First-principles data

Task: estimate the r2SCAN with independent particles and HSE06's gap, at 589 nm result for CaSO$_{4}$ (space group Fmm2, #42) (gap: HSE06, wavelength: 589, thickness: 500).
Answer: optical constant n at 589 nm 1.64 and birefringence Δn at 589 nm 0.041
Experiment gives CaSO4 (anhydrite, Cmcm) a size of the birefringence of 0.043 (single crystal, at 589 nm). Experiment gives CaSO4 (phase not stated) a refractive index of 1.57 (single crystal, visible region).

Task: estimate the r2SCAN with independent particles and HSE06's gap, at 589 nm result for filled skutterudite ThFe$_{4}$P$_{12}$ (gap: HSE06, wavelength: 589, thickness: 500).
Answer: optical constant n at 589 nm 5.38 and birefringence Δn at 589 nm 0.000

Task: estimate the r2SCAN+rVV10 with independent particles and HSE06's gap, at 589 nm result for LuGeSe$_{3}$ (space group R$\bar{3}$, #148) (gap: HSE06, wavelength: 589, thickness: 500).
Answer: optical constant n at 589 nm 3.04 and birefringence Δn at 589 nm 0.447

Q: What does r2SCAN with independent particles and HSE06's gap, at 589 nm give for LiLaB2O5 (space group C2221) (gap: HSE06, wavelength: 589, thickness: 500)?
A: The optical constant n at 589 nm is 1.74 and the birefringence Δn at 589 nm is 0.040.

Q: What does r2SCAN+D4 with independent particles and HSE06's gap, at 589 nm give for Sb2Te2Se (space group R3m) (gap: HSE06, wavelength: 589, thickness: 500)?
A: The optical constant n at 589 nm is 6.14 and the birefringence Δn at 589 nm is 1.905.

Q: What does r2SCAN+rVV10 with independent particles and HSE06's gap, at 589 nm give for NbOCl$_{2}$ (space group P2$_{1}$/c, #14) (gap: HSE06, wavelength: 589, thickness: 500)?
A: The optical constant n at 589 nm is 2.46 and the birefringence Δn at 589 nm is 0.689.

Q: What does PBE with independent particles and HSE06's gap, at 589 nm give for Cs$_{2}$AgP (space group Cmcm, #63) (gap: HSE06, wavelength: 589, thickness: 500)?
A: The optical constant n at 589 nm is 3.20 and the birefringence Δn at 589 nm is 0.725.